formula & case & theory & remark & binding energy to the wall (positive if they attract) [eV] \\
\hline
Gd in place of Hf paired with a vacancy of O at the 180° domain wall on (010) in polar orthorhombic (Pca21) Hf0.5Zr0.5O2 & with the tetragonal pattern kept and the polar layers in register, cations ordered in planes that alternate along c, charge +1, defect at (0, 0, 0) and (0.25, -0.25, 0.25) of the non-polar parent's cell, 3-fold O site, one defect per 53 Å² of wall & LDA on r2SCAN+rVV10 geometries & not checked against measurements; the wall slides freely from some places; the wall is held partway through a step, so it depends on the defects' spacing; uncorrected for its images' field, which can attract the wall & 0.624 \\